formula; space group; system; method; remark; result
cubic In2O3; -; indium-site zinc; HSE06; -; "acceptor ionization energy (0/1-) 0.81 eV; (0/1-) level's depth below the conduction band minimum 1.79 eV"
C; Fd-3m; Be on C's site next to interstitial H; HSE06; -; "acceptor ionization energy (0/1-) 0.77 eV; (0/1-) level's depth below the conduction band minimum 4.53 eV"
GaAgTeSe; Cc, #9; hydrogen interstitial defect; HSE06; -; "(1+/1-) level relative to the valence band maximum 0.95 eV; (1+/1-) level's depth below the conduction band minimum 0.34 eV"
calcite-type InBO3; -; oxygen self-interstitial; r2SCAN with HSE06 band edges; -; "(2+/1+) level relative to the valence band maximum 0.04 eV; (2+/1+) level's depth below the conduction band minimum 4.66 eV; (1+/0) level relative to the valence band maximum 1.00 eV; donor ionization energy (1+/0) 3.70 eV; acceptor ionization energy (0/1-) 2.53 eV; (0/1-) level's depth below the conduction band minimum 2.17 eV"
strontium yttrium oxide (SrY2O4); Fd-3m, #227; oxygen-site chlorine; HSE06; further charges may be stable; "(1+/0) level relative to the valence band maximum 5.24 eV; donor ionization energy (1+/0) 0.04 eV"
Zn2SeS; P3m1; Li on Zn's site, site 1a at 0 0 0; DD-RSH-CAM; further charges may be stable; "(1+/1-) level relative to the valence band maximum 0.20 eV; (1+/1-) level's depth below the conduction band minimum 3.09 eV"
InZnPS; R3m, #160; zinc vacancy defect; DD-RSH-CAM; -; "(1-/2-) level relative to the valence band maximum 0.78 eV; (1-/2-) level's depth below the conduction band minimum 1.17 eV"
NaCaSiO3(OH); P21; Na on Ca's site; HSE06; further charges may be stable; "acceptor ionization energy (0/1-) 0.81 eV; (0/1-) level's depth below the conduction band minimum 5.49 eV"
baddeleyite-type HfO2; -; oxygen-site carbon, site multiplicity 4, Wyckoff letter e, coordinates 0.43 0.17 0.66; DD-RSH-CAM; -; "(4+/3+) level relative to the valence band maximum 3.12 eV; (4+/3+) level's depth below the conduction band minimum 3.75 eV; (1-/2-) level relative to the valence band maximum 4.30 eV; (1-/2-) level's depth below the conduction band minimum 2.57 eV"
barium yttrium gold sulfide (BaYAuS3); Cmcm, #63; sulfur vacancy defect, 8f site at (0, 0.37, 0.55); HSE06; "further charges may be stable; By its imaginary polar vibration the perfect crystal would distort at 0 K, and these numbers are for the undistorted form"; "(2+/0) level relative to the valence band maximum 0.74 eV; (2+/0) level's depth below the conduction band minimum 1.74 eV"
bismuth indium tin selenide (Bi3InSn2Se8); C2/m, #12; indium vacancy defect; HSE06; further charges may be stable; "(3+/3-) level relative to the valence band maximum 0.28 eV; (3+/3-) level's depth below the conduction band minimum 0.37 eV"
double perovskite WMgCa2O6; -; magnesium-on-tungsten antisite defect; r2SCAN with HSE06 band edges; further charges may be stable; "acceptor ionization energy (0/1-) 1.56 eV; (0/1-) level's depth below the conduction band minimum 3.29 eV; (1-/2-) level relative to the valence band maximum 2.06 eV; (1-/2-) level's depth below the conduction band minimum 2.79 eV; (3-/4-) level relative to the valence band maximum 2.98 eV; (3-/4-) level's depth below the conduction band minimum 1.86 eV"